formula, space group, method, result
Li2SnO3, C2/m, r2SCAN, shear modulus μ 58 GPa; modulus of elasticity 145 GPa
cubic IrNb6Si, Pm-3, r2SCAN, net magnetic moment μ 0.0 μ_B/atom
cubic MoNiRbF6, F-43m, r2SCAN, atomic volume 15 Å³/atom
Li6Mn3Sn5O16, Pc, r2SCAN+U, atomic volume 12 Å³/atom
cubic PdMnAs, F-43m, r2SCAN, calculated band gap 0.0 eV
trigonal Ti9N, P-31m, r2SCAN, D_calc 4.64 g/cm³; atomization energy per atom 5.10 eV atom⁻¹; D(EF) 0.81 per eV per atom
monoclinic PdCu2Cs2O4, P21/m, r2SCAN, net magnetic moment μ 0.0 μ_B/atom
Cs2CuAgC4, I4/mmm, r2SCAN, atomic volume 29 Å³/atom